Computed values

| formula | space group | case | method | remark | energy of substitution [eV] |
|---|---|---|---|---|---|
| vanadium chromium aluminum boride VCr₂AlB₄ | Pmmm, no. 47 | W_{V} defect, sublattice concentration 1/4 | HSE06 | - | 1.7 |
| ordered Cs₀.₅Rb₀.₅NaSe | P4mm, no. 99 | Sr_{Na} defect, sublattice concentration 1/8 | HSE06 | doubtful: it includes the strain energy of another functional's geometry | 0.5 |
| AgGaO2 | Pna21 | Zn substituting for Ga, 1 in 8 | AM05 | doubtful: it includes the strain energy of another functional's geometry | 2.3 |
| NbMo₂Se₂Te₄ | P3m1, no. 156 | Sb_{Te} defect (site 3 of 4), sublattice concentration 1/16 | r2SCAN+rVV10 | - | 1.3 |
| Pt₇Sn intermetallic | Fm3̄m, no. 225 | Pd_{Pt} defect (next to 12 Pt), sublattice concentration 1/28 | HSE06 | - | -0.1 |
| beta-TaNO | - | Cr_{Ta} defect, sublattice concentration 1/8 | r²SCAN | - | 4.9 |
| MgZr6Al | P4/mmm | In substituting for Mg, 1 in 4 | r2SCAN+rVV10 | - | -1.5 |
| LaRh6Si3Sb | P-6m2 | Al substituting for Si, 1 in 9 | PBEsol | - | 0.4 |
| ordered In₀.₂₅Ga₀.₇₅S | R3m, no. 160 | Zn_{Ga} defect (site 1 of 3), sublattice concentration 1/12 | r2SCAN+D3(BJ) | - | 0.9 |
| karrooite (MgTi2O5) | Cmcm | In substituting for Ti, 1 in 12 | PET-OMat-S+D3(BJ) (machine-learned potential) | - | 5.9 |
| CsBe2I5 | C2 | S substituting for I (site 1 of 3), 1 in 20 | r2SCAN+D3(BJ)-ATM | doubtful: it includes the strain energy of another functional's geometry | 1.4 |
| ordered Mg₀.₄Cd₀.₆S₀.₆Se₀.₄ | Cm, no. 8 | N_{S} defect (next to 1 Cd and 3 Mg), sublattice concentration 1/9 | r²SCAN | doubtful | 4.2 |
| α-yttrium dicarbide | - | Mo_{Y} defect, sublattice concentration 1/16 | PET-MAD-S 1.6 (machine-learned potential) | - | 4.0 |
| Au₅Cu₄Al intermetallic | P4/mmm, no. 123 | Pd_{Au} defect (next to 2 Au and 8 Cu), sublattice concentration 1/20 | PET-OMAD-S (machine-learned potential) | - | -0.2 |
| titanium disilicide | C2/c, no. 15 | Nb_{Ti} defect, sublattice concentration 1/10 | MS-PBEl | doubtful: it includes the strain energy of another functional's geometry | 0.4 |
| scandium indium nitride Sc₄InN₃ | P6₃/mmc, no. 194 | Zr_{Sc} defect (3-fold site), sublattice concentration 1/24 | PBEsol | - | 0.3 |
| CdSnGeO4 | Pmc21 | Al substituting for Ge, 1 in 4 | HSE06 | doubtful: it includes the strain energy of another functional's geometry | -3.3 |
| Ag2Bi2O2SSe | P4mm | Te substituting for S, 1 in 4 | rVV10 | - | 0.7 |
| ordered GaAs₀.₇₅Sb₀.₂₅ | Pmm2, no. 25 | Ge_{As} defect (site 1 of 2), sublattice concentration 1/12 | r²SCAN | doubtful | 1.1 |
| barium platinum sulfide Ba₆PtS₅ | C2/m, no. 12 | Cl_{S} defect (site 3 of 3), sublattice concentration 1/15 | PET-OMat-S+D3(BJ) (machine-learned potential) | - | -0.5 |
| tantalum vanadium molybdenum oxide TaV₂MoO₆ | P1, no. 1 | F_{O} defect (site 2 of 2), sublattice concentration 1/18 | PBEsol | doubtful | 1.3 |
| lead tin selenide PbSnSe₂ | R3̄m, no. 166 | Br_{Se} defect (next to 6 Pb), sublattice concentration 1/16 | HSE06 | - | 0.3 |
| Mg5Y3 | Cmmm | Zn substituting for Mg (site 3 of 3), 1 in 20 | r2SCAN+SOC | doubtful: it includes the strain energy of another functional's geometry | -0.4 |
| Ga6Al2As7Sb | Pmm2 | Se substituting for As (site 3 of 4), 1 in 14 | PET-MAD-S 1.6 (machine-learned potential) | - | -0.2 |